| crystal | symmetry | system | theory | result |
|---|---|---|---|---|
| rhombohedral HfSe₂ | R-3m, no. 166 | (0001)-plane biaxial strain: -1.5% | HSE06+D3 | strain along the (0001) plane normal 0.618 % |
| CaF2-type CoSi₂ | - | biaxially strained by +3% in the (110) plane, cell otherwise fixed | DFT-HSE06 | calculated band gap 0.00 eV |